According to MS2, a sheet of ReSTe (space group P63mc) (2 layers) has a DOS within ~0.2 eV of E_F of 0.794 states/eV per atom.
According to DFT-PBEsol, V2CAs MAX phase(11-20) (thickness t = 4.6 Å) has a DOS within ~0.2 eV of E_F of 0.933 states/eV per atom.
According to DFT-PBEsol, In5GaAl2P8 (space group Fmm2) has a mean atomic volume of 23.3 A^3/atom.
At the DFT-PBEsol level, CrCoCu (space group No. 44) shows an enthalpy of formation of 0.17 eV/atom.
At the DFT-PBEsol level, LiP5 (space group Pna21) (remark: doubtful: it includes the strain energy of another functional's geometry) shows an enthalpy of formation of -0.21 eV/atom.
At the DFT-PBE level, Ta2NbCo9(0001) (space group No. 164) (thickness t = 6.3 Å) shows a work function of 4.93 eV.
At the rev-vdW-DF2 level, an atomically thin sheet of Sn2S3Se (space group No. 11) (layer count 2) shows an electron affinity χ of 5.53 eV.
According to DFT-PBEsol, the (001) surface of IrO2 (space group P42/mnm) (4.7 Å film) has a work function of 4.85 eV.